[DFT (r2SCAN)] NbNi2Al [P63/mmc, no. 194], neutral Ni(Nb), 32-atom cell: N(E) within ~0.4 eV of EF = 0.591 states/eV per atom
[DFT-PBEsol] Nb2TiC3 [C2/m]: formation energy per atom = -0.8 eV atom⁻¹
[DFT-PBEsol] UHg2 [P6/mmm, no. 191], (11-20) slab, 12.7 Å film: N(E) within ~0.2 eV of EF = 1.813 states/eV per atom, spin polarization near the Fermi level = 59.38 %, max. atomic spin moment ms = 2.608 μ_B
[DFT (r2SCAN)] LaNiGa [P63/mmc, no. 194], (11-20) slab, 8.5 Å film: average nearest-neighbor distance = 2.582 Å, extent of the slab's atomic coordinates along the surface normal = 6.681 Å, shortest interatomic distance = 2.357 Å
[DFT-PBEsol] Sc2ZrAl6 [P6/mmm, no. 191], Ti(Zr), 1 in 6: substitutional energy = 0.6 eV
[hybrid DFT (HSE06)] Fe4CoAl2 [R-3m, no. 166], (0001) slab, 11.5 Å film: net spin moment = 1.8 Bohr magnetons per atom
[hybrid DFT (HSE06)] BaAuCu [P-6m2], neutral Au-on-Cu antisite, 24-atom cell, from the pure elements (remark: doubtful: it includes the strain energy of another functional's geometry): energy of formation = -0.7 eV
[optB88-vdW] La2PtN2 [I4/mmm, no. 139], (001) slab, 12.6 Å film (remark: doubtful: it includes the strain energy of another functional's geometry): surface energy = 1.5 J/m²